We ran RPBE//r²SCAN+rVV10 on the etch step (*O)3Si(OH) + HF(g) + NH3(g) → (*O)2SiF(OH) + *OH + NH3(g) (HF breaking the Si-O back bond, with NH3 as the proton's relay) on amorphous SiO2 with 4.1 OH per nm² (at a site where one Si atom starts bonded to O at 1.60, O at 1.63, O at 1.64, O at 1.64 Å, 1.45 nm² cell) (remark: r2SCAN+rVV10 missed its lab check on barriers; a higher saddle may lie on the way; one patch of a glass that a learned potential made; one site of one small amorphous model; the saddle covers only a later part of the step; the saddle covers only part of the step; the surface is metastable, as it has a lower form) and found that its reverse barrier from the adsorbed products is 0.68 eV.